fragmentation of adsorbed SiF$_{2}$CH$_{3}$ into CH$_{3}$ and SiF$_{2}$ adspecies on Si-terminated TaSi$_{2}$(10-12) by rev-vdW-DF2 (remark: this method missed its lab check) -> activation energy from the adsorbed reactant 0.66 eV
H interstitial at the (103)[010] symmetric tilt GB in C11b WSi$_{2}$, areal solute density 1/1.00 nm⁻² by PBEsol (remark: not checked against measurements) -> Rice-Wang change in cleavage work per impurity atom (negative when embrittling), impurity at its minimum-energy site on either cleaved surface -1.47 eV
the product complex of the gas-phase abstraction RhCl3 + SiH3 → RhCl2 + SiH3Cl, doublet by ωB97M-V//ωB97X-D3(BJ) (remark: not checked against measurements; a ground state's spin is unsure) -> relative enthalpy at 298 K (vs. separated reactants) -327.3 kJ mol⁻¹
zinc-blende Ge$_{0.5}$Si$_{0.5}$ (space group F-43m), $\mathrm{Ba_{Ge}}$ defect, each chemical potential set to the energy per atom of the pure element by r²SCAN with HSE06 band edges (remark: not converged with the cell's size; not checked against measurements) -> defect formation energy at mid-gap 3.40 eV, thermodynamically stable charge state at E$_{F}$ = E$_{VBM}$ + E$_{g}$/2 -1 e
cubic MgO (space group Fm-3m), (001)[110] shear loading, all other σ$_{ij}$ = 0 by r2SCAN -> length of the most stretched Mg–O bond at 0% shear strain 2.098 angstrom, length of the most stretched Mg–O bond at 1.4% shear strain 2.098 angstrom, length of the most stretched Mg–O bond at 3.5% shear strain 2.101 angstrom, length of the most stretched Mg–O bond at 7% shear strain 2.111 angstrom, length of the most stretched Mg–O bond at 10.5% shear strain 2.128 angstrom, length of the most stretched Mg–O bond at 14% shear strain 2.153 angstrom
the reaction AlBr2* → AlBr* + Br* on W(110) by rev-vdW-DF2 (remark: this method puts whole depositions too far uphill; a bond is so stretched that an adsorbate may be little more than its pieces) -> reaction energy with each species adsorbed separately -0.37 eV
gas-phase reaction TeEt2 + HF → TeEtF + C2H6 by ωB97M-V//PBE0-D3(BJ) (remark: not checked against measurements) -> ΔrH(298 K) 0.7 kJ mol⁻¹, ΔG$_{r}$ at 298 K and 1 bar -6 kJ mol⁻¹, ΔG$_{r}$ at 500 K and 1 bar -10 kJ mol⁻¹, ΔG$_{r}$ at 700 K and 1 bar -13 kJ mol⁻¹
adsorbate-free TiN(100), ordered monolayer of the carboxylic acid C7H6O2 (R-COOH → RCOO* + ½ H2, R = phenyl) by optB88-vdW on rev-vdW-DF2 geometries (remark: not checked against measurements; a small difference, which magnifies errors) -> differential reaction energy per molecule from 3.20 to 3.74 molecules/nm² (negative = favorable) -3.2 eV, differential reaction energy per molecule from 3.74 to 4.48 molecules/nm² (negative = favorable) -3.2 eV
bixbyite In$_{2}$O$_{3}$ (space group Ia-3), $\mathrm{Cr_{In}}$ defect, C2-symmetric In site, charge +1, 2 unpaired electrons, no free-carrier scattering, 1e20 defects/cm³ by r²SCAN + T-matrix and Boltzmann transport (remark: this method missed its lab check on dopants that give free carriers; the defect's scattering is probably a little low; leaves out scattering by the defect's spin or reorientation) -> average phonon-defect scattering rate at 0.5 THz due to force-constant changes only 0.0078 ns⁻¹, average phonon-defect scattering rate at 1 THz due to force-constant changes only 0.15 ns⁻¹, average phonon-defect scattering rate at 1.5 THz due to force-constant changes only 0.90 ns⁻¹, average phonon-defect scattering rate at 2 THz due to force-constant changes only 3.6 ns⁻¹, average phonon-defect scattering rate at 3 THz due to force-constant changes only 25 ns⁻¹, average phonon-defect scattering rate at 4 THz due to force-constant changes only 39 ns⁻¹
Y/Nb co-doped tetragonal ZrO$_{2}$ (P42/nmc) with 12.5% Y and 12.5% Nb on the cation sites, cell and ions relaxed to zero stress, single Zr$_{24}$Y$_{4}$Nb$_{4}$O$_{64}$ SQS cell by LDA (remark: not checked against measurements) -> smallest of the three pseudocubic lattice parameters 5.055 angstrom, intermediate edge length of the pseudocubic cell 5.074 angstrom, largest of the three pseudocubic cell lengths 5.114 angstrom
[BaF(H$_{2}$O)$_{7}$]⁺ in aqueous solution, distorted dodecahedral, singlet by B3LYP-D4/C-PCM with no outer waters -> O–H distance for the bond involving the most positive hydrogen atom 0.970 angstrom, zero point energy E$_{ZP}$ 421.4 kJ mol⁻¹, CN of Ba 8
dehydrated a-SiO$_{2}$ (1.4 free OH nm⁻², strained and exposed Si), reaction HfCp(NMe2)3 → Hf(C5H5)(NMe2)2* + NMe2* (opening one of the surface's Si-O bonds; HfCp(NMe2)3 = (cyclopentadienyl)tris(dimethylamido)hafnium), supercell area 1.45 nm², p$_{gas}$ = 10 Pa by transition-state theory on rev-vdW-DF2//r²SCAN+rVV10 (remark: this method missed its lab check on sticking probabilities; a lower path may exist; an unconfirmed saddle; one patch of a glass that a learned potential made; the adsorbed molecule has a nearly broken bond; the slab has a lower form; with estimated vibrations) -> Arrhenius E$_{a}$ of the reaction from the adsorbed state at 250 °C 1.21 eV, common logarithm of the forward reaction rate coefficient (per second, from the adsorbed state) at 250 °C 5.0
2H-MoS$_{2}$, $\mathrm{Zr_{Mo}}$ defect, dopant-favourable growth limit, (Δμ_Zr, Δμ_Mo) = (-2.75, -0.32) eV with respect to the elements by r²SCAN+rVV10 with HSE06 band edges (remark: the defect may not keep this charge in a larger cell; not checked against measurements) -> charge-state +1 formation energy (E$_{F}$ at the VB maximum) 2.33 eV
a-InGaZnO (In:Ga:Zn = 3:1:1), O atom (bonded to 3 In and 1 Zn; 3.33 Å from the defect) at an O vacancy (charge 0; the missing O was bonded to 2 In and 2 Zn; nearest metals In at 1.8 Å, Zn at 2.0 Å, Zn at 2.1 Å, In at 2.4 Å and Zn at 3.2 Å) by r2SCAN (remark: not checked against measurements; a learned potential made the glass; with the core hole its sign may differ) -> initial-state O 1s core-level shift (CLS) from the mean O binding energy in the defect-free film -0.01 eV, initial-state ΔBE(O 1s) vs. the same atom without the defect 0.09 eV
dissociation of SiHCl$_{2}$I⁻ into SiHClI⁻ and Cl in the gas phase by ωB97M-V//ωB97X-D3(BJ) (remark: not checked against measurements) -> ΔE of dissociation at 0 K 2.91 eV
one Ag atom on free-standing graphene with a V$_{1}$ defect (single C vacancy), at the energy maximum along the penetration reaction coordinate by r²SCAN+rVV10 -> vertical distance from the sheet midplane 0.00 angstrom, Bader charge of Ag 0.59 e, m$_{Hirshfeld}$(Ag) 0.08 μB, total magnetisation 1 μB, minimum Ag–C distance 1.87 angstrom, deformation energy of the sheet 3.06 eV
β-Si$_{3}$N$_{4}$ (space group P6$_{3}$/m), $\mathrm{Sc_{Si}}$ defect, total magnetization (μB): 1 for q = 0, 0 for q = -1 by HISS (remark: such values missed their lab check) -> vertical emission energy for radiative electron capture at charge state 0 4.62 eV, vertical optical ionization energy, electron to the conduction band, initial charge state -1 6.49 eV, vertical emission energy for radiative hole capture at charge state -1 0.14 eV, vertical photoionization energy for hole emission from charge state 0 2.01 eV
single Sb atom on suspended single-layer 1H-MoS$_{2}$ with one V_S in the top face by r²SCAN+rVV10 (remark: this method missed its lab check) -> binding energy at the most stable site, relative to the free atom (positive = bound) 3.21 eV, ΔE$_{TS}$ for atom permeation, referenced to the gas-phase atom 4.57 eV, energy of the Sb atom at its global minimum site, bulk Sb as reference -0.42 eV, formation energy of the pass-through transition state, referenced to bulk Sb 7.36 eV, most favourable site energy, adatom on the perfect sheet taken as zero -2.93 eV, ΔE$_{TS}$ for passing through the sheet (ref. adatom on pristine sheet) 4.84 eV
tetragonal TaAs (space group I4$_{1}$md), unsupported 1.17-nm-thick nanosheet with (001) faces, made, asymmetric slab of 8 atomic layers, Ta-terminated top surface, T = 300 K, transport along the lower-conductivity in-plane <100> direction by PBEsol on rescaled r²SCAN geometries (remark: not checked against measurements; a lower magnetic state may have been missed) -> G$_{ball}$/W (ΔE$_{F}$ = -0.2 eV) 6.85 G₀/nm, G$_{ball}$/W (ΔE$_{F}$ = -0.1 eV) 6.19 G₀/nm, G$_{ball}$/W (ΔE$_{F}$ = +0.1 eV) 4.97 G₀/nm, G$_{ball}$/W (ΔE$_{F}$ = +0.2 eV) 4.41 G₀/nm
cubic Mo (space group Im-3m), $\mathrm{Sb_{Mo}}$ defect by PBEsol + defect scattering theory -> specific residual resistivity (dilute limit) 6.21 μΩ cm per at.%
gaseous Co(iPr-amd)⁺, quartet, cation of: (N,N'-diisopropylacetamidinato)cobalt by ωB97X-D3(BJ) -> Co Hirshfeld charge 0.66 e, Hirshfeld charge on the N,N'-diisopropylacetamidinato ligand 0.34 e, spin population (Hirshfeld) of the cobalt atom 2.56, Hirshfeld spin population on the N,N'-diisopropylacetamidinato ligand 0.44
a-InGaO (In:Ga = 1:5), 60 Ga atoms, defect-free quenched configuration #1 by r2SCAN (remark: not checked against measurements; a learned potential made the glass) -> SD over atoms of the Ga 1s chemical shift (initial state) 0.27 eV, most negative deviation of the initial-state gallium 1s binding energy from its mean -0.55 eV, maximum ΔE$_{B}$(Ga 1s) (initial-state, relative to the atoms' mean) 0.58 eV
clean (0001) surface of ruthenium, surface Ru atom (bonded to H and 9 Ru; level with the adsorbate-free surface's top heavy atom; one of 3 alike) beside the adsorbed product of the step H2O → OH* + H* (H2O dissociates at a bond to H), coverage = 0.99/nm2 by RPBE ΔSCF on r²SCAN+rVV10 geometries (remark: the product may have lower forms) -> Ru 3d5/2 binding energy (referenced to the Fermi level, calibrated to one measured line) 279.71 eV, Ru 3d5/2 chemical shift referenced to the substrate's own Ru 3d5/2 line -0.29 eV
near-interface oxygen vacancy in a-SiO$_{2}$/a-InGaZnO$_{4}$, z = 1.6 Å into a-SiO$_{2}$ (z = 0 at interface 1), bonding neighbors: 2 Si, 1 Zn by HSE06 (remark: one site in one model; a metastable level; a nearby site is lower; a lower state of another sort isn't counted; this method missed its lab check) -> E(+1/0) − E$_{V}$, with E$_{V}$ of amorphous InGaZnO$_{4}$ 1.32 eV, E$_{C}$ − E$_{t}$ (+1/0, a-InGaZnO$_{4}$) 1.30 eV, E(+1/0) − E$_{V}$, with E$_{V}$ of amorphous SiO$_{2}$ 1.81 eV, E$_{C}$ − E$_{t}$ (+1/0, a-SiO$_{2}$) 5.67 eV